A (100)-oriented surface of MgGa2SiN4 (I-42m, no. 121) (film thickness 4.5 Å) was studied in N12, where its vacuum work function equals 5.45 eV. Within G0W0+BSE, a two-dimensional structure of PtS2 (R-3m, no. 166) (layer count 1) is found to have a binding energy of the lowest Q = 0 exciton of 0.725 eV and an optical gap (lowest bright exciton) of 2.790 eV.